{"compound": "Rh(100) homoepitaxy at 750 K and a deposition rate of 60 ML/s", "method": "PBE barriers and bonds in kinetic Monte Carlo", "log10 of the number of islands per cm²": 12.78, "relative exposed seed area (1 ML deposited) [%]": 9.09}
{"compound": "Cu/Pd(100) system at a strain of −2%, a growth temperature of 400 K and a deposition flux of 2 monolayers/s", "method": "PBE barriers and bonds in kinetic Monte Carlo", "log10 of the number of islands per cm²": 12.88, "relative exposed seed area (1 ML deposited) [%]": 0.796}
{"compound": "Pd on Pd(100), at 310 K and 0.001 ML/s", "method": "PBE barriers and bonds in kinetic Monte Carlo", "log10 of the number of islands per cm²": 12.91, "relative exposed seed area (1 ML deposited) [%]": 15.9}
{"compound": "Au on Pd(100) at −2% strain, at 330 K and 0.3 ML/s", "method": "PBE barriers and bonds in kinetic Monte Carlo", "log10 of the number of islands per cm²": 12.62, "relative exposed seed area (1 ML deposited) [%]": 4.87}